DFT results

| crystal | system | functional | remark | result |
|---|---|---|---|---|
| α-cristobalite SiO2(101) surface with 4.9 single silanol groups per nm² | C atom (in C8H8O2Ru; bonded to H, 2 C and Ru; one of 4 alike) of the adsorbed product of the step Ru(chd)(CO)3 → Ru(chd)(CO)2* + CO (chd = 1,3-cyclohexadiene), adsorbate coverage of 0.61 per nm² | PBEsol ΔSCF on r²SCAN+rVV10 geometries | not checked against measurements; the product may have lower forms | core-level C 1s binding-energy shift (relative to C bonded to H, 2 C and Ru in gaseous Ru(chd)(CO)3, C-C 1.43 to 1.51 Å, C-Ru 2.22 Å) -0.34 eV |
| (-111)-oriented monoclinic HfO2 after surface hydroxylation (2.3 × 10¹⁴ terminal and 2.3 × 10¹⁴ bridging OH groups/cm²) | C atom (in C9H21O3Ti; bonded to 3 H and C; one of 6 alike) of the adsorbed product of the step O-H* + Ti(OiPr)4 → O-Ti(OiPr)3* + iPrOH, adsorbate coverage of 0.76 per nm² | r²SCAN ΔSCF on r²SCAN+rVV10 geometries | not checked against measurements; the product may have lower forms | core-level C 1s binding-energy shift (relative to C bonded to 3 H and C in gaseous Ti(OiPr)4) -0.34 eV; initial-state part of the C 1s shift (relative to C bonded to 3 H and C in gaseous Ti(OiPr)4) 0.57 eV |